Relaxed structures from a DFT study of PtAl2 (Fm-3m); fluorite-type structure, in compression along [110]

They can include metastable forms, forms that only their symmetry keeps from distorting, and reference structures, such as a clean host or a free molecule. Many lattices were held, and may come from another functional.

The crystal (PtAl2), relaxed in r2SCAN with its compressive strain held at 0.8% and its other strains free:
{"group": "Immm", "cell": {"a": 4.138, "b": 4.178, "c": 5.924}, "sites": [["Al", "4j", 0, 0.5, 0.2485], ["Pt", "2a", 0, 0, 0]]}

The crystal (PtAl2), relaxed in r2SCAN with its compressive strain held at 2% and its other strains free:
{"group": "Immm", "cell": {"a": 4.088, "b": 4.19, "c": 5.96}, "sites": [["Al", "4j", 0, 0.5, 0.246], ["Pt", "2a", 0, 0, 0]]}

The crystal (PtAl2), relaxed in r2SCAN with its compressive strain held at 4% and its other strains free:
{"group": "Immm", "cell": {"a": 4.004, "b": 4.212, "c": 6.032}, "sites": [["Al", "4j", 0, 0.5, 0.2413], ["Pt", "2a", 0, 0, 0]]}

The crystal (PtAl2), relaxed in r2SCAN with its compressive strain held at 6% and its other strains free:
{"group": "Immm", "cell": {"a": 3.921, "b": 4.233, "c": 6.115}, "sites": [["Al", "4j", 0, 0.5, 0.2364], ["Pt", "2a", 0, 0, 0]]}

The crystal (PtAl2), relaxed in r2SCAN with its compressive strain held at 8% and its other strains free:
{"group": "Immm", "cell": {"a": 3.838, "b": 4.251, "c": 6.206}, "sites": [["Al", "4j", 0, 0.5, 0.2314], ["Pt", "2a", 0, 0, 0]]}

The crystal (PtAl2), relaxed in r2SCAN with its compressive strain held at 5% and its other strains free:
{"group": "Immm", "cell": {"a": 3.963, "b": 4.223, "c": 6.073}, "sites": [["Al", "4j", 0, 0.5, 0.2388], ["Pt", "2a", 0, 0, 0]]}

The crystal (PtAl2), relaxed in r2SCAN with its compressive strain held at 7.5% and its other strains free:
{"group": "Immm", "cell": {"a": 3.858, "b": 4.246, "c": 6.182}, "sites": [["Al", "4j", 0, 0.5, 0.2326], ["Pt", "2a", 0, 0, 0]]}

The crystal (PtAl2), relaxed in r2SCAN with its compressive strain held at 7% and its other strains free:
{"group": "Immm", "cell": {"a": 3.879, "b": 4.241, "c": 6.159}, "sites": [["Al", "4j", 0, 0.5, 0.2339], ["Pt", "2a", 0, 0, 0]]}

The crystal (PtAl2), relaxed in PBEsol with its compressive strain held at 0.8% and its other strains free:
{"group": "Immm", "cell": {"a": 4.136, "b": 4.176, "c": 5.921}, "sites": [["Al", "4j", 0, 0.5, 0.2485], ["Pt", "2a", 0, 0, 0]]}

The crystal (PtAl2), relaxed in PBEsol with its compressive strain held at 2% and its other strains free:
{"group": "Immm", "cell": {"a": 4.086, "b": 4.189, "c": 5.958}, "sites": [["Al", "4j", 0, 0.5, 0.246], ["Pt", "2a", 0, 0, 0]]}

The crystal (PtAl2), relaxed in PBEsol with its compressive strain held at 4% and its other strains free:
{"group": "Immm", "cell": {"a": 4.002, "b": 4.212, "c": 6.03}, "sites": [["Al", "4j", 0, 0.5, 0.2413], ["Pt", "2a", 0, 0, 0]]}

The crystal (PtAl2), relaxed in PBEsol with its compressive strain held at 6% and its other strains free:
{"group": "Immm", "cell": {"a": 3.919, "b": 4.233, "c": 6.111}, "sites": [["Al", "4j", 0, 0.5, 0.2363], ["Pt", "2a", 0, 0, 0]]}

The crystal (PtAl2), relaxed in PBEsol with its compressive strain held at 8% and its other strains free:
{"group": "Immm", "cell": {"a": 3.836, "b": 4.251, "c": 6.201}, "sites": [["Al", "4j", 0, 0.5, 0.2314], ["Pt", "2a", 0, 0, 0]]}

The crystal (PtAl2), relaxed in PBEsol with its compressive strain held at 5% and its other strains free:
{"group": "Immm", "cell": {"a": 3.961, "b": 4.223, "c": 6.07}, "sites": [["Al", "4j", 0, 0.5, 0.2388], ["Pt", "2a", 0, 0, 0]]}

The crystal (PtAl2), relaxed in PBEsol with its compressive strain held at 7% and its other strains free:
{"group": "Immm", "cell": {"a": 3.877, "b": 4.241, "c": 6.155}, "sites": [["Al", "4j", 0, 0.5, 0.2339], ["Pt", "2a", 0, 0, 0]]}

The crystal (PtAl2), relaxed in PBEsol with its compressive strain held at 7.5% and its other strains free:
{"group": "Immm", "cell": {"a": 3.857, "b": 4.246, "c": 6.178}, "sites": [["Al", "4j", 0, 0.5, 0.2326], ["Pt", "2a", 0, 0, 0]]}

The crystal (PtAl2), relaxed in PBEsol with its compressive strain held at 6.63% and its other strains free:
{"group": "Immm", "cell": {"a": 3.893, "b": 4.238, "c": 6.139}, "sites": [["Al", "4j", 0, 0.5, 0.2348], ["Pt", "2a", 0, 0, 0]]}

The crystal (PtAl2), relaxed in RPBE with its compressive strain held at 0.8% and its other strains free:
{"group": "Immm", "cell": {"a": 4.193, "b": 4.232, "c": 6.003}, "sites": [["Al", "4j", 0, 0.5, 0.2486], ["Pt", "2a", 0, 0, 0]]}

The crystal (PtAl2), relaxed in RPBE with its compressive strain held at 2% and its other strains free:
{"group": "Immm", "cell": {"a": 4.142, "b": 4.243, "c": 6.044}, "sites": [["Al", "4j", 0, 0.5, 0.2461], ["Pt", "2a", 0, 0, 0]]}

The crystal (PtAl2), relaxed in RPBE with its compressive strain held at 4% and its other strains free:
{"group": "Immm", "cell": {"a": 4.057, "b": 4.266, "c": 6.116}, "sites": [["Al", "4j", 0, 0.5, 0.2412], ["Pt", "2a", 0, 0, 0]]}

The crystal (PtAl2), relaxed in RPBE with its compressive strain held at 6% and its other strains free:
{"group": "Immm", "cell": {"a": 3.973, "b": 4.286, "c": 6.2}, "sites": [["Al", "4j", 0, 0.5, 0.2363], ["Pt", "2a", 0, 0, 0]]}

The crystal (PtAl2), relaxed in RPBE with its compressive strain held at 8% and its other strains free:
{"group": "Immm", "cell": {"a": 3.888, "b": 4.304, "c": 6.293}, "sites": [["Al", "4j", 0, 0.5, 0.2313], ["Pt", "2a", 0, 0, 0]]}

The crystal (PtAl2), relaxed in RPBE with its compressive strain held at 5% and its other strains free:
{"group": "Immm", "cell": {"a": 4.015, "b": 4.276, "c": 6.157}, "sites": [["Al", "4j", 0, 0.5, 0.2388], ["Pt", "2a", 0, 0, 0]]}

The crystal (PtAl2), relaxed in RPBE with its compressive strain held at 7% and its other strains free:
{"group": "Immm", "cell": {"a": 3.931, "b": 4.295, "c": 6.245}, "sites": [["Al", "4j", 0, 0.5, 0.2338], ["Pt", "2a", 0, 0, 0]]}

The crystal (PtAl2), relaxed in RPBE with its compressive strain held at 7.5% and its other strains free:
{"group": "Immm", "cell": {"a": 3.909, "b": 4.298, "c": 6.269}, "sites": [["Al", "4j", 0, 0.5, 0.2325], ["Pt", "2a", 0, 0, 0]]}

The crystal (PtAl2), relaxed in RPBE with its compressive strain held at 6.68% and its other strains free:
{"group": "Immm", "cell": {"a": 3.944, "b": 4.292, "c": 6.231}, "sites": [["Al", "4j", 0, 0.5, 0.2346], ["Pt", "2a", 0, 0, 0]]}
